Computed values

- Na on Ru's site in amorphous Ru50Ti50, mean over sites: r2SCAN (remark: not checked against measurements; a learned potential made the glass; some hops end in hardly any well; only 1 site gave a value; sites were chosen for an easy hop of the host's atom) Em (hop into adjacent Ru vacancy) 0.10 eV
- Ga substituted at the Ru position in non-crystalline Ru46W28N26, mean over sites: RPBE on r²SCAN geometries (remark: not checked against measurements; a learned potential made the glass; only 1 site gave a value; sites were chosen for an easy hop of the host's atom) Em (hop into adjacent Ru vacancy) 0.14 eV, difference in vacancy-mediated diffusion activation energy from Ru self-diffusion, taken as barrier difference less vacancy binding energy -0.58 eV
- Ge substituted at the Ru position in non-crystalline Ru46W28N26, mean over sites: RPBE on r²SCAN geometries (remark: not checked against measurements; a learned potential made the glass; only 1 site gave a value; sites were chosen for an easy hop of the host's atom) Em (hop into adjacent Ru vacancy) 0.10 eV, difference in vacancy-mediated diffusion activation energy from Ru self-diffusion, taken as barrier difference less vacancy binding energy -0.74 eV